Calculated properties

## transition state of the gas-phase reaction Hf(CH3O)3Cp + SiH(OSiH3)3 → HfH(CH3O)3 + Si(OSiH3)3(cyclo[CHCHCHCHCH]), singlet path; second reactant: a molecular model of a hydride; surface modeled: silica
ωB97X-D3(BJ) results
remark: another of the model's groups binds in the highest saddle, which may lie too low
Hf-C distance (breaking bond): 2.50 Å
Hf-C Mayer bond order (breaking bond): 0.65
Si-H distance (breaking bond): 1.51 Å
Si-H Mayer bond order (breaking bond): 0.72
Hf-H distance (forming bond): 2.18 Å
Hf-H Mayer bond order (forming bond): 0.23

## chd adsorbed on Mo(110) precovered with 5.3 I per nm², 1.12 nm² cell, chd: 1,3-cyclohexadiene
rev-vdW-DF2 results
remark: the layer rearranges into a higher form than its reference, and a lower one may exist
net Bader charge on the adsorbate: -1.06 e
work function change on adsorption: -0.15 eV
highest harmonic wavenumber of the adsorbate: 3030 cm-1

## one-layer CuYP2Se6 sheet adopting the CuInP2S6 structure, in a form with the mobile ion in the middle plane, moved towards the phosphorus, on the polar form's lattice
DFT-PBEsol results
remark: not checked against measurements
energy relative to the polar form: 8.17 meV per 10-atom cell

## amorphous InGaZnO4 generated with a cooling rate of 3 K/ps, Zn atom (with a share of the trapped electrons; neighbours O at 1.96, 2.21 and 2.31 Å; nearest metal Zn at 2.53 Å; 1.57 Å from the defect) at an O vacancy with one H 3.4 Å away (charge -1; as H on metal; the missing O was bonded to 2 Ga and 2 Zn; the metals nearest to the vacant site are Zn at 1.3 Å, Zn at 1.6 Å, Ga at 2.3 Å, In at 2.8 Å and Ga at 3.2 Å)
HSE06 on r²SCAN geometries results
remark: such values missed their lab check; a learned potential made the glass; it may ionize in a larger cell; metals trap two of the electrons, and in HSE06 such forms are almost never as stable as charge +1
quadrupole coupling C_Q of ⁶⁷Zn: -30.8 MHz
field-gradient asymmetry η: 0.19

## Sn [I4_1/amd], white-tin-type structure, (110)[001] shear, other stresses relaxed
RPBE results
remark: so low a stress is rough, and there may be a later peak; past the first instability in r2SCAN
true shear stress (at 8.8% shear strain): 1.24 GPa
true shear stress (at 10.5% shear strain): 1.30 GPa
true shear stress (at 11.4% shear strain): 1.28 GPa
true shear stress (at 12.2% shear strain): 1.25 GPa
true shear stress (at 14% shear strain): 1.11 GPa

## a Si vacancy near the interface of HfO2/SiO2 on Si(001), 7.2 Å into the Si from interface 1, the upper (001) face of Si against SiO2, at a site bonded to 4 Si, Fermi level at the VBM of Si, against Si
DFT-r2SCAN results
remark: one site in one model; the defect moves or rebonds away from this site; not checked against measurements
formation energy (charge -1): 4.32 eV

## H-terminated Ge(001)-(2×1) except at the reaction site, reaction Si3H8(g) → Si2H5* + SiH3* (dissociative adsorption; Si2H5 goes to the Ge atom and SiH3 to the Sn atom) at the two atoms of one dimer (bare Ge and bare Sn), surface cell area 2.56 nm²
rev-vdW-DF2//r²SCAN+rVV10 results
remark: not checked against measurements
adsorption energy before reaction (negative if bound): -0.53 eV
reaction energy (from the separated reactants to the product, at the best site found): -1.56 eV

## Si(OSiH3)(OH)2-OH + NH4⁺/F⁻ (aqueous Si–O cleavage, SiO2 cluster model), 3 additional explicit water molecules, 1 M preassociated etchant, associative pathway
r²SCAN-D4/SMD//B3LYP-D4 results
remark: this method missed its lab check
Gibbs energy of the product complex relative to the separated reactants (25 °C): 8.3 kJ/mol

## amorphous multicomponent oxide with In, Ga and Zn cations in a mole ratio of 1:4:1, Ga atom (neighbours O at 1.89, 1.93, 2.02 and 2.06 Å; H at 1.60 Å; nearest metal In at 3.05 Å; 1.6 Å from the defect) at an O vacancy holding one H (charge +1; as H on metal; the missing O was bonded to 2 Ga; nearest metals Ga at 1.8 Å, Ga at 2.4 Å, Zn at 2.7 Å, Ga at 2.9 Å and Zn at 3.0 Å)
HSE06 ΔSCF on r²SCAN geometries results
remark: not checked against measurements; a learned potential made the glass; without the cell's charged background, about 0.2 eV higher per unit of positive charge
core-level Ga 2p binding-energy shift (relative to its element's mean in the defect-free film): -0.04 eV

## SiHI3* → SiI3* + H* on Si-terminated HfSi(210) (b < c < a)
harmonic transition-state theory on rev-vdW-DF2 results
remark: this method missed its lab check on barriers; an adsorbate has partly split; it probably has a faster way to split; only an estimate, as no saddle converged; further bonds break past the saddle
log10 of the forward rate constant in s⁻¹ (200 °C): 4.2
log10 of the forward rate constant in s⁻¹ (300 °C): 5.7
log10 of the forward rate constant in s⁻¹ (400 °C): 6.8
log10 of the backward rate constant in s⁻¹ (300 °C, per site at unit coverages): 1.6

## gaseous WO(OMe), name: methoxooxotungsten
binary-encounter-Bethe (BEB) theory on G0W0 levels//ωB97X-D3(BJ) results
remark: not checked against measurements
electron-impact ionization rate coefficient (Maxwellian electrons, kT = 2 eV): 4.9e-16 m³/s
electron-impact ionization rate coefficient (Maxwellian electrons, kT = 3 eV): 3.3e-15 m³/s
electron-impact ionization rate coefficient (Maxwellian electrons, kT = 5 eV): 1.9e-14 m³/s
electron-impact ionization rate coefficient (Maxwellian electrons, kT = 10 eV): 8.8e-14 m³/s

## amorphous In-Ga oxide (In:Ga = 3:1), O atom (bonded to 4 In at 2.09 to 2.25 Å) (the higher in coupling of 2 such), defect-free, quenched sample 8
r²SCAN with semicore states results
remark: such values missed their lab check; a learned potential made the glass
quadrupole coupling C_Q of ¹⁷O: -1.60 MHz